Compound & Space group & System & Functional & Remark & Result \\
\hline
ordered Ga$_{0.5}$Al$_{0.5}$P & P3m1 & at 10 GPa & DFT-LDA & - & volume 18.0 Å^3/atom \\
CSiO4 & P-3m1 & - & GGA-PBE & - & mass per unit volume 2.061 g cm⁻³; average nearest-neighbor distance 1.464 Å; cell parameter a 4.899 Å; unit-cell parameter c 8.072 Å; average C-site bond length (4 nearest neighbors) 1.444 Å \\
InSbSeTe$_{2}$ & - & two-dimensional (2D) nanosheet & HSE03 & doubtful & IP 5.23 eV \\
CuGd & Pm$\bar{3}$m & - & GGA-PBE & without LO-TO splitting & highest Γ-point phonon frequency 124 cm⁻¹ \\
NiAs-type CuSn & - & - & revPBE & - & calculated band-gap energy 0.00 eV \\
EuGe$_{4}$Ir$_{2}$Tm & Immm & - & PBE+U & - & volume 19.9 Å^3/atom \\
MnCoNi6 & P4/mmm & -3% uniaxial strain along [110] & PET-OMat-S (machine-learned potential) & - & strain energy E$_{s}$ 8.695 meV per atom; σ (uniaxial, tension positive) -8.919 GPa \\
AuBr & - & sheet & PBE0@PBE & - & EA 2.67 eV \\
MAX-phase CGaTa$_{2}$ & - & - & GGA-PBE & - & E$_{form}$ -0.55 eV atom⁻¹ \\
In3GaS4 & P3m1 & - & PET-OMat-S+D3(BJ) (machine-learned potential) & - & compression modulus 30 GPa \\
Na2HCl & R-3m & +0.5% biaxial strain in the (10-10) plane & PET-OMat-S+D3(BJ) (machine-learned potential) & - & strain energy E$_{s}$ 0.146 meV per atom; ⟨σ$_{∥}$⟩ (tension positive) 0.252 GPa \\
As$_{2}$CoHgO$_{7}$ & C2/c & - & r²SCAN & - & net magnetization 0.00 Bohr magnetons per atom \\
Al$_{3}$N$_{8}$V$_{3}$ & Pm & under biaxial strain of +1.5% in the (100) plane & GGA-PBEsol & doubtful & electron band mass 1.29 m₀ \\
Heusler MnCo2Sb & Fm-3m & - & GGA-PBEsol & - & mass per unit volume 9.390 g cm⁻³; average nearest-neighbor distance 2.567 Å; cell parameter a 5.928 Å; average Co-site bond length (8 nearest neighbors) 2.567 Å \\
CuGe$_{3}$Te$_{4}$ & Cmmm & at 2 GPa & GGA-PBE & - & maximum distance from Cu to its first-shell neighbors 2.826 Å; volumetric change -3.409 % \\
AuLa & Cmcm & under biaxial strain of -0.5% in the (001) plane & MS2 & - & density of states within about 0.2 eV of the Fermi energy 0.712 states/eV per atom; average band velocity magnitude at E$_{F}$ 4.456 10⁵ m/s \\